* GeSi4 [R3m], +3% uniaxial strain along [0001]: SCAN mean electron effective mass 0.28 electron masses
* rhombohedral Li2TaNbO6 [R3]: LDA (remark: doubtful) mean electron effective mass 1.24 electron masses
* LaLuAl2O6 [P4/mmm]: PBE mean electron effective mass 0.53 electron masses
* rhombohedral Li2Co3TaO8 [R-3m], [0001] axis strained by +2%, remaining dimensions unchanged: PBE mean electron effective mass 1.89 electron masses